First-principles data

CuGaMn in P6_3/mmc, Ag at the Cu position, substitution level 1/12 by DFT (PBEsol) => density of states within about 0.4 eV of the Fermi level 0.579 states/eV per atom, spin polarisation near the Fermi level -32.04 %, net spin moment of the cell 34.77 μB, largest spin moment on one atom 2.995 μB
Cu14GeZn in Amm2 by HISS => density of states within about 0.4 eV of the Fermi level 0.213 states/eV per atom
BiO2Y2 in I4/mmm, Zr at the Bi position, substitution level 1/5 by DFT (PBEsol) => density of states within about 0.4 eV of the Fermi level 0.294 states/eV per atom
Co2Nb in Fd-3m, Sc at the Nb position, substitution level 1/8 by HSE06 hybrid DFT => density of states within about 0.4 eV of the Fermi level 0.518 states/eV per atom, spin polarisation near the Fermi level 18.44 %
As2EuMn2 in P-3m1 by DFT (PBEsol) => density of states within about 0.4 eV of the Fermi level 1.605 states/eV per atom, largest spin moment on one atom 6.676 μB
BaCaLa2Rh in P2/m, Sr at the Ca position, substitution level 1/6 by r2SCAN+D3(BJ)-ATM => density of states within about 0.4 eV of the Fermi level 0.974 states/eV per atom
CdCuSi2Ti3Zn2 in Amm2 by DFT (PBEsol) => density of states within about 0.4 eV of the Fermi level 0.772 states/eV per atom
Mo6NbTa2W3 in Immm by HSE06 hybrid DFT => density of states within about 0.4 eV of the Fermi level 0.392 states/eV per atom